- Cs₃TaSe₃Te (Cmc2₁), on the lattice of Rb3TaSe3Te: r2SCAN calculated band gap 2.36 eV
- Nb₂CrFe₃ (P6₃/mmc), -1.2% uniaxial strain along [0001]: PBEsol+DMFT calculated band gap 0.00 eV
- C₁₂H₄F₄Cl₂Se₂ (P-1), -1.5% uniaxial strain along [010]: rVV10 calculated band gap 1.44 eV
- Ru₄Co₂MnNi (Amm2): r2SCAN (remark: doubtful) calculated band gap 0.00 eV